{"formula": "amorphous Ga3Se7", "xc": "r2SCAN+rVV10", "remark": "a learned potential made the glass", "Young's modulus E [GPa]": 25.1, "average atomic coordination": 2.88, "mean bond length ⟨d⟩ [angstrom]": 2.420, "E_form [eV per atom]": -0.404}
{"formula": "amorphous Si0.682B0.153C0.165:H (15 at.% H, 1.953 g/cc)", "xc": "r2SCAN+rVV10", "remark": "a learned potential made the glass", "Young's modulus E [GPa]": 86.2, "average atomic coordination": 3.89, "mean bond length ⟨d⟩ [angstrom]": 2.163, "E_form [eV per atom]": 0.302, "pressure P [GPa]": -3.4}
{"formula": "amorphous SiN0.316 (2.412 g/cc)", "xc": "r2SCAN+rVV10", "remark": "a learned potential made the glass", "Young's modulus E [GPa]": 135, "average atomic coordination": 3.75, "mean bond length ⟨d⟩ [angstrom]": 2.141, "E_form [eV per atom]": -0.215, "pressure P [GPa]": -2.1}
{"formula": "amorphous Si0.5C0.5:H (24 at.% H, 1.773 g/cc)", "xc": "r2SCAN+rVV10", "remark": "a learned potential made the glass", "Young's modulus E [GPa]": 93.6, "mean bond length ⟨d⟩ [angstrom]": 1.901, "E_form [eV per atom]": 0.147, "pressure P [GPa]": -2.8}
{"formula": "amorphous C45Si39B16 at 2.474 g/cm³", "xc": "r2SCAN+rVV10", "remark": "a learned potential made the glass", "Young's modulus E [GPa]": 236, "mean bond length ⟨d⟩ [angstrom]": 1.885, "E_form [eV per atom]": 0.207, "pressure P [GPa]": -11}
{"formula": "amorphous Si0.19C0.81:H (16 at.% H, 2.042 g/cc)", "xc": "r2SCAN+rVV10", "remark": "a learned potential made the glass", "Young's modulus E [GPa]": 151, "average atomic coordination": 3.34, "mean bond length ⟨d⟩ [angstrom]": 1.660, "E_form [eV per atom]": 0.403, "pressure P [GPa]": -1.4}
{"formula": "amorphous SiB0.724 (1.981 g/cc)", "xc": "r2SCAN+rVV10", "remark": "a learned potential made the glass", "Young's modulus E [GPa]": 107, "average atomic coordination": 4.58, "mean bond length ⟨d⟩ [angstrom]": 2.107, "E_form [eV per atom]": 0.377, "pressure P [GPa]": -5.2}
{"formula": "amorphous SiB0.375C4.875 (2.921 g/cc)", "xc": "r2SCAN+rVV10", "remark": "a learned potential made the glass", "Young's modulus E [GPa]": 388, "average atomic coordination": 3.67, "mean bond length ⟨d⟩ [angstrom]": 1.652, "E_form [eV per atom]": 0.535, "pressure P [GPa]": 9.0}
{"formula": "amorphous Si0.878N0.122:H (10 at.% H, 2.235 g/cc)", "xc": "r2SCAN+rVV10", "remark": "a learned potential made the glass", "Young's modulus E [GPa]": 106, "average atomic coordination": 3.87, "mean bond length ⟨d⟩ [angstrom]": 2.255, "E_form [eV per atom]": 0.0688, "pressure P [GPa]": -1.0}
{"formula": "amorphous B-N-C (35 at.% N and 14 at.% C, balance B, 2.341 g/cc)", "xc": "r2SCAN+rVV10", "remark": "a learned potential made the glass", "Young's modulus E [GPa]": 238, "average atomic coordination": 3.24, "mean bond length ⟨d⟩ [angstrom]": 1.511, "E_form [eV per atom]": -0.547, "pressure P [GPa]": -1.1}
{"formula": "amorphous Si-H-O (34 at.% H and 5 at.% O, balance Si, 1.906 g/cc)", "xc": "r2SCAN+rVV10", "remark": "a learned potential made the glass", "Young's modulus E [GPa]": 56.5, "average atomic coordination": 3.84, "mean bond length ⟨d⟩ [angstrom]": 2.283, "E_form [eV per atom]": -0.0391, "pressure P [GPa]": 1.3}
{"formula": "amorphous SiN0.923 (2.501 g/cc)", "xc": "r2SCAN+rVV10", "remark": "a learned potential made the glass", "Young's modulus E [GPa]": 171, "mean bond length ⟨d⟩ [angstrom]": 1.866, "E_form [eV per atom]": -0.776, "pressure P [GPa]": -5.5}